{"formula": "silver indium hafnium sulfide AgInHfS₄", "sg": "Imma", "case": "p-type conduction", "xc": "HSE06+SOC", "Seebeck coefficient (1e+18 cm⁻³ doping, 300 K) [uV/K]": 536, "Seebeck coefficient (1e+19 cm⁻³ doping, 300 K) [uV/K]": 347, "Seebeck coefficient (1e+20 cm⁻³ doping, 300 K) [uV/K]": 206, "Seebeck coefficient (1e+21 cm⁻³ doping, 300 K) [uV/K]": 97}
{"formula": "strontium copper tantalum sulfide SrCuTaS₄", "sg": "P2₁/m", "case": "n-type carriers", "xc": "r²SCAN+SOC", "Seebeck coefficient (1e+18 cm⁻³ doping, 300 K) [uV/K]": -693, "Seebeck coefficient (1e+19 cm⁻³ doping, 300 K) [uV/K]": -495, "Seebeck coefficient (1e+20 cm⁻³ doping, 300 K) [uV/K]": -301, "Seebeck coefficient (1e+21 cm⁻³ doping, 300 K) [uV/K]": -124}